Within r2SCAN+rVV10, Mo₂B (001) deposited on CaS (100) is found to have a minimum interfacial distance of 2.55 angstrom and an interface dipole of 2.46 eV.
Within r2SCAN+rVV10, cubic ZnS (110) deposited on V₂MoO₈ (010) is found to have a minimum interfacial distance of 1.96 angstrom and an interface dipole of -0.602 eV.
Within r2SCAN+rVV10, P63/mmc Tm(0001) on Fm-3m Cs2GeF6(111) is found to have a minimum interfacial distance of 2.50 angstrom and an interface dipole of 2.30 eV.
P3221 SiO2(10-10) on R3c BiAlO3(11-20) was studied in r2SCAN+rVV10, where its minimum interfacial distance equals 1.58 angstrom.
Within r2SCAN+rVV10, Fm-3m Al(100) on Pnma SrSnO3(010) is found to have a minimum interfacial distance of 1.86 angstrom and an interface dipole of 0.868 eV.
ScGe₂ (021) deposited on CaIn₂P₂ (101̄0) was studied in r2SCAN+rVV10, where its minimum interfacial distance equals 2.35 angstrom and its interface dipole equals 0.860 eV.
Within r2SCAN+rVV10, Hf₃Te₂ (001) deposited on NaBr (100) is found to have a minimum interfacial distance of 3.57 angstrom and an interface dipole of -0.126 eV.
Within r2SCAN+rVV10, ZrRu (100) deposited on monoclinic HfO₂ (111̄) is found to have a minimum interfacial distance of 2.10 angstrom and an interface dipole of 0.578 eV.